r2SCAN+rVV10 gives ZrGeTe4(010) with an AlAs(110) overlayer an ideal work of separation of 0.363 J/m^2, a shortest interatomic distance across the interface of 2.93 Å and an interface dipole of 0.642 eV.
r2SCAN+rVV10 gives TiN(100) with a CoAl(100) overlayer an ideal work of separation of 3.42 J/m^2, a shortest interatomic distance across the interface of 1.91 Å and a contact potential difference Φ(CoAl) − Φ(TiN) of 1.49 eV.
r2SCAN+rVV10 with HSE06 band edges predicts that Cmc21 Si2N2O(110) on P4/mmm Ca3BN3(110) has a barrier height for holes going from Si2N2O to Ca3BN3 of -2.75 eV and a barrier height for electrons going from Ca3BN3 to Si2N2O of 2.61 eV.
r2SCAN+rVV10 predicts that hexagonal MoTe2(0001) with a SmSI(0001) overlayer has an ideal work of separation of 0.206 J/m^2, a shortest interatomic distance across the interface of 3.84 Å and an interface dipole of -0.0985 eV.
r2SCAN+rVV10 gives cubic CdSe(110) with a ScTaO4(110) overlayer an ideal work of separation of 0.430 J/m^2, a shortest interatomic distance across the interface of 2.26 Å and an interface dipole of -0.337 eV.
r2SCAN+rVV10 predicts that P(010) with a ThRh3(110) overlayer (remark: this method failed a lab check: work of separation) has an ideal work of separation of 3.43 J/m^2.
r2SCAN+rVV10 with HSE06 band edges gives Fm-3m YP(100) on I4/mmm Rb2HgO2(001), fit 2 (remark: this method failed a lab check: a barrier's change between two metals on one substrate) a ΦBn of 2.59 eV and a ΦBp of 0.806 eV.
r2SCAN+rVV10 with HSE06 band edges predicts that Fm-3m TiN(100) on R-3c TeO3(10-11) (remark: this method failed a lab check: a barrier's change between two metals on one substrate) has a ΦBn of -0.290 eV and a ΦBp of 3.44 eV.
r2SCAN+rVV10 with HSE06 band edges predicts that RbHoSe2(10-14) deposited on Th3N4(0001) (remark: 4f levels left out) has a barrier height for holes going from RbHoSe2 to Th3N4 of -0.183 eV and a barrier height for electrons going from Th3N4 to RbHoSe2 of 0.146 eV.
r2SCAN+rVV10 predicts that ZnSe(110) with a RbIO3(11-20) overlayer has an ideal work of separation of 0.367 J/m^2, a shortest interatomic distance across the interface of 2.03 Å and an interface dipole of -0.875 eV.
r2SCAN+rVV10 predicts that TaSe3(001) with a BaPd(010) overlayer has an ideal work of separation of 1.22 J/m^2, a shortest interatomic distance across the interface of 2.74 Å and a contact potential difference Φ(BaPd) − Φ(TaSe3) of -3.43 eV.
r2SCAN+rVV10 gives AlP(110) with a CdBr2(0001) [4H polytype] overlayer, fit 3 an ideal work of separation of 0.174 J/m^2, a shortest interatomic distance across the interface of 3.51 Å and an interface dipole of -0.102 eV.